First-principles data

r2SCAN+DMFT at 600 K with a fixed double counting run on iron cobalt germanide Fe₅Co₄Ge (space group C2/m) finished: change in resistivity ρ on lowering the assumed scattering rate from Γ to Γ/10 = 5 %, paramagnetic-state power factor at 600 K from dynamical mean-field theory = 0.8 μW/(cm K²), electronic contribution to the thermal conductivity of the paramagnetic phase at 600 K (DMFT) = 11.7 W/(m·K)
r2SCAN+U run on Li₅Fe₃Sb₂O₁₀ (space group P1) finished: formation energy per atom = -1.8 eV per atom
r2SCAN+rVV10 run on Ba-Rh-Sn compound Ba₂Rh₂Sn (space group Immm) finished: formation energy per atom = -0.5 eV per atom
Boltzmann equation in r2SCAN run on AgScSe2 (space group P3m1), temperature: 300 finished: mean phonon Γ/ω at 300 K (r2SCAN BTE) = 27.10 %
HSE06 run on thallium cadmium tin telluride Tl₂CdSnTe₄ (space group I-42m) finished: calculated Eg = 0.8 eV
DD-r2SCANH with spin-orbit coupling run on gallium aluminum nitride GaAlN₂ (space group P3m1) finished: Eg^dir − Eg (DD-r2SCANH) = 0.00 eV
r2SCAN run on Sr2MnSbO6 (space group I4/m) finished: shear modulus G = 78 GPa, elastic modulus (E) = 199 GPa
r2SCAN+rVV10 run on magnesium zinc nitride MgZn₂N₂ (space group P-3m1), (0001) face finished: surface energy σ = 0.9 J/m²
r2SCAN run on NaReO₄ (sodium perrhenate) (space group I4₁/a) finished: volumetric mass density = 5.49 g cm⁻³, energy relative to competing phases = -191 meV per atom, cohesive energy (E_coh) = 5.31 eV per atom; vs experiment: density 5.39 g/cm³ (298 K)
HSE06 run on Li₂HfO₃ (lithium hafnate) (space group Cmmm) finished: calculated Eg^dir = 6.23 eV, calculated SOC-corrected band gap = 5.71 eV
HSE06 run on RbGe₃As₃ (space group Pnma) finished: calculated Eg = 1.6 eV
harmonic phonons (r2SCAN+U, with PBEsol+U's Born charges) run on dysprosium chromium oxide Dy₃CrO₆ (space group R-3) finished: lowest ω_opt(Γ) (r2SCAN+U, < 0 if imaginary) = 93 cm⁻¹, highest zone-centre mode frequency from r²SCAN+U, neglecting LO–TO splitting = 638 cm⁻¹, lowest phonon frequency at cell-doubling wave vectors (r2SCAN+U, negative if imaginary) = 62 cm⁻¹, frequency of the most unstable phonon mode from r²SCAN+U (negative, or 0 if all modes are stable) = 0 cm⁻¹, phonon ω_max (r2SCAN+U) = 653 cm⁻¹, average vibrational frequency from r2SCAN with a Hubbard U correction = 332 cm⁻¹